When Cu3TaTe2S2 (Cmm2) is calculated with r2SCAN meta-GGA, the mean electron mass is 1.00 m_e. When TlFe3(CO3)4 (C2) is calculated with r2SCAN+U, the mean electron mass is 7.60 m_e. When Ac3MnGa2O9 (C2/m) is calculated with r2SCAN+U, the mean electron mass is 0.81 m_e. We ran r2SCAN meta-GGA on Sr2ZnTeO6 (C2/m) and found that its mean electron mass is 0.37 m_e. We ran r2SCAN meta-GGA on α-silver(II) sulphate (C2/c) and found that its mean electron mass is 3.30 m_e. We ran r2SCAN+U on ZnV2O4 (P1) and found that its mean electron mass is 17.00 m_e. We ran r2SCAN+U on NiS3O9 (Cc) and found that its mean electron mass is 7.10 m_e. When oxovanadium(V) phosphate (C2/m) is calculated with r2SCAN+rVV10, the mean electron mass is 6.20 m_e. We ran r2SCAN+rVV10 on C14H18N2O (P-1) and found that its mean electron mass is 17.00 m_e. When Li2HgHfF8 (I-4) is calculated with r2SCAN meta-GGA, the mean electron mass is 0.97 m_e. When TlCmTe2 (R-3m) is calculated with r2SCAN+rVV10, the mean electron mass is 0.68 m_e. When Y3WO6(BO3) (P63) is calculated with r2SCAN meta-GGA, the mean electron mass is 2.80 m_e. We ran r2SCAN+rVV10 on PaHTeSe (R3m) and found that its mean electron mass is 6.00 m_e. We ran r2SCAN+U on Cr2Ti7O17 (P-1) and found that its mean electron mass is 2.20 m_e. When ordered CsAuSe0.5S0.5 (Amm2) is calculated with r2SCAN+rVV10, the mean electron mass is 0.47 m_e. We ran r2SCAN+rVV10 on C24H30B2N2O2 (P-1) and found that its mean electron mass is 3.40 m_e. When RaB2C2 (I4/mcm) is calculated with r2SCAN meta-GGA, the mean electron mass is 0.75 m_e. We ran r2SCAN+rVV10 on Fr2FeS2 (Ibam) and found that its mean electron mass is 1.10 m_e. When La(CO3)F (P-62m) is calculated with r2SCAN meta-GGA, the mean electron mass is 24.00 m_e. We ran r2SCAN+rVV10 on MgIn2Se4 (P-1) and found that its mean electron mass is 0.16 m_e. When LiTl3O2 (C2/m) is calculated with r2SCAN+rVV10, the mean electron mass is 0.40 m_e. When Cs2Cu3VF12 (C2/m) is calculated with r2SCAN+U, the mean electron mass is 4.50 m_e. We ran r2SCAN+rVV10 on RbGeBr3 (Pna21) and found that its mean electron mass is 0.46 m_e. When Y3Ti3O8Se2 (P21/m) is calculated with r2SCAN+U, the mean electron mass is 1.90 m_e.